Calculated properties

At the r2SCAN level, MoMnN2(10-12) (No. 194) (remark: may be polar) shows a surface energy of 2.2 J/m2.
At the r2SCAN level, SrKSiTe3(0 1 0) (No. 64) shows a surface energy of 0.1 J/m2.
At the r²SCAN+rVV10 level, SrLiSb(2 1 0) (No. 62) shows a surface energy of 0.7 J/m2.
At the r2SCAN level, the (211) surface of Zr4W3Re5 (Amm2) shows a surface energy of 3.0 J/m2.
According to r2SCAN, Pd2Os2Hf3(0 0 1) (No. 139) has a surface energy of 1.9 J/m2.
At the r²SCAN+rVV10 level, Al7In3Sb10(3 5 0) (No. 8) shows a surface energy of 0.6 J/m2.
According to PBEsol, Ta6CN2(11-21) (No. 162) has a surface energy of 2.9 J/m2.
At the r2SCAN level, Ir15YLa16O48(0 0 1) (No. 2) (remark: may be polar) shows a surface energy of 1.5 J/m2.